* trigonal titanium iron antimonide (Ti5FeSb6) (#164): r2SCAN gain of a spin spiral over the lowest collinear order 0.0 meV per magnetic atom, twist of the spin spiral 0 ° per nm, angle from collinear of the spiral's nearest spins that turn 0.00 °
* orthorhombic hafnium manganese germanide (HfMnGe) (#62): r2SCAN gain of a spin spiral over the lowest collinear order 0.0 meV per magnetic atom, twist of the spin spiral 0 ° per nm, angle from collinear of the spiral's nearest spins that turn 0.00 °
* orthorhombic manganese iron scandium oxide (MnFeSc2O6) (#73): r2SCAN+U gain of a spin spiral over the lowest collinear order 0.0 meV per magnetic atom, share of a twist's cost that competing couplings take away 30 %, angle from collinear of the spiral's nearest spins that turn 0.00 °, twist of the spin spiral 0 ° per nm
* clinopyroxene SrMnGe2O6: r2SCAN+U gain of a spin spiral over the lowest collinear order 0.0 meV per magnetic atom, share of a twist's cost that competing couplings take away 0.00 %, angle from collinear of the spiral's nearest spins that turn 0.00 °, twist of the spin spiral 0 ° per nm
* hexagonal copper iron indium oxide (Cu5FeIn6O13) (#187): r2SCAN+U gain of a spin spiral over the lowest collinear order 12.8 meV per magnetic atom, twist of the spin spiral 725 ° per nm, period of the spin spiral 5 Å, angle from collinear of the spiral's nearest spins that turn 60 °
* hexagonal yttrium manganese cobalt boride (YMnCo2B2) (#191): r2SCAN gain of a spin spiral over the lowest collinear order 0.0 meV per magnetic atom, twist of the spin spiral 0 ° per nm, angle from collinear of the spiral's nearest spins that turn 0.00 °
* NaFeGa4O8 (Pm): r2SCAN+U gain of a spin spiral over the lowest collinear order 8.2 meV per magnetic atom, twist of the spin spiral 402 ° per nm, period of the spin spiral 9 Å
* orthorhombic manganese cobalt boride (MnCoB2) (#51): r2SCAN gain of a spin spiral over the lowest collinear order 0.0 meV per magnetic atom, twist of the spin spiral 0 ° per nm, angle from collinear of the spiral's nearest spins that turn 0.00 °, share of a twist's cost that competing couplings take away 20 %
* trigonal ReSi2O6 (#162): r2SCAN gain of a spin spiral over the lowest collinear order 0.8 meV per magnetic atom, twist of the spin spiral 636 ° per nm, period of the spin spiral 6 Å, angle from collinear of the spiral's nearest spins that turn 22 °
* tetragonal MnPt2 intermetallic (#141): r2SCAN gain of a spin spiral over the lowest collinear order 0.0 meV per magnetic atom, angle from collinear of the spiral's nearest spins that turn 0.00 °, twist of the spin spiral 0 ° per nm
* rhombohedral copper iron rhodium oxide (CuFeRh2O5) (#160): r2SCAN+U gain of a spin spiral over the lowest collinear order 19.1 meV per magnetic atom, period of the spin spiral 10 Å, angle from collinear of the spiral's nearest spins that turn 60 °, twist of the spin spiral 377 ° per nm
* monoclinic vanadium oxide (V5O12) (#14): r2SCAN+U gain of a spin spiral over the lowest collinear order 0.0 meV per magnetic atom, share of a twist's cost that competing couplings take away 0.00 %, angle from collinear of the spiral's nearest spins that turn 0.00 °, twist of the spin spiral 0 ° per nm